Crystal; Space group; Theory; Mass per unit volume [g/cm3]; Energy above the convex hull of competing phases [meV per atom]; Cohesive energy of the solid [eV/atom]
Sr2CoH6I; R3m; r2SCAN+rVV10; 3.98; 18; 3.19
Tl2PbF4; I4/mmm; r2SCAN+rVV10; 8.33; 16; 3.77